Ni₄Co₄Fe (space group I4/mmm) | r2SCAN+SOC | MAE per unit volume 1.12 MJ/m³ | magnetic anisotropy ΔE 0.075 meV per magnetic atom | μ₀H_K 1.8 T | hardness parameter κ 0.77 | theoretical limit of the magnetic energy product (BH)_max 470 kJ/m³ | spin part of the magnetisation 1.54 T